First-principles data

Formula	Symmetry	System	Functional	Result
NbReS₄	#187	under 0.5 GPa pressure	DFT-LDA	density of states N(E) averaged over approximately E_F ± 0.2 eV 0.745 states/eV per atom
Al₃PAs₂	#156	-	GGA-PBE	m_h* (harmonic average over directions) 0.276 m₀
Gd₂Fe₂₁B₆	#225	-	PBE+U	volume 11.1 Å3/atom
Hf₃VCN₃	#107	using the Hf₃ZrCN₃ cell parameters	GGA-PBEsol	density of states N(E) averaged over approximately E_F ± 0.2 eV 0.451 states/eV per atom
AgCuMg2	P4/mmm	-	GGA-PBE	volume 17.1 Å3/atom
Cd₇SeTe₆	#166	-	GGA-PBE	volume 28.0 Å3/atom
K2SnGeCl6	Pm	-	AM05	volume 30.0 Å3/atom
W₃MoSe₄Te₄	#8	(100)-plane biaxial strain: +0.8%	PBE+D3(BJ)	volume 22.2 Å3/atom